Calculated properties

AlVO4 (I41/a)
functional: r2SCAN meta-GGA
clamped-ion dielectric permittivity ε(∞): 3.56
lowest optical phonon frequency at Γ: 77 1/cm
highest Γ-point phonon frequency including LO–TO splitting: 992 1/cm
average frequency of the IR-active modes: 391 1/cm

CuK₂As (Cmcm)
functional: r2SCAN meta-GGA
clamped-ion dielectric permittivity ε(∞): 5.93
lowest optical phonon frequency at Γ: 62 1/cm
highest Γ-point phonon frequency including LO–TO splitting: 286 1/cm

indium(III) fluoride (InF₃) (R3̄c)
functional: r2SCAN meta-GGA
clamped-ion dielectric permittivity ε(∞): 2.23
lowest optical phonon frequency at Γ: 119 1/cm
highest Γ-point phonon frequency including LO–TO splitting: 602 1/cm

Na2UO4 (Pbam)
functional: r2SCAN meta-GGA
clamped-ion dielectric permittivity ε(∞): 3.58
min. optical phonon freq.: 58 1/cm
highest Γ-point phonon frequency including LO–TO splitting: 795 1/cm
Na vibrational wavenumber (in phase with its own images): 191 1/cm

RbSrCO₃F (P6̄m2)
functional: r2SCAN meta-GGA
clamped-ion dielectric permittivity ε(∞): 2.31
lowest optical phonon frequency at Γ: 90 1/cm
highest Γ-point phonon frequency including LO–TO splitting: 1522 1/cm
average frequency of the IR-active modes: 129 1/cm

magnesium chlorite (Mg(ClO₂)₂) (C2/m)
functional: r2SCAN meta-GGA
clamped-ion dielectric permittivity ε(∞): 2.83

lithium fluoroborate (LiBF₄) (C222₁)
functional: r2SCAN meta-GGA
clamped-ion dielectric permittivity ε(∞): 1.64
lowest optical phonon frequency at Γ: 33 1/cm
highest Γ-point phonon frequency including LO–TO splitting: 1178 1/cm

Hg₂Zn₃C₄N₄Cl₂ (Cm)
functional: r2SCAN meta-GGA
clamped-ion dielectric permittivity ε(∞): 3.01